Ir (Fm-3m), platinum atoms randomly occupying iridium lattice sites, c = 5.8/100 per lattice site, no phonons, direction-averaged by r2SCAN + Kubo-Greenwood on PBEsol geometries (remark: spin-orbit coupling, which is left out, would probably raise it) => residual (zero-temperature) resistivity 3.5 uOhm cm, specific residual resistivity of the defects ρ0/c 0.61 μΩ cm per % of sites
non-crystalline HfO2 layer over a non-crystalline In3GaZn2O8 underlayer, O atom (bonded to 3 Hf at 2.00 to 2.22 Å; 2.8 Å from the defect's centre; 1.9 Å into the amorphous HfO2 from the interface) at an O vacancy (charge 0; 0.7 Å into the amorphous In3GaZn2O8 from the interface) in a stack by HSE06 ΔSCF (remark: atoms' shifts narrowly missed their lab check; one small model of the interface) => ΔEB(O 1s) relative to the same atom in the defect-free system -0.02 eV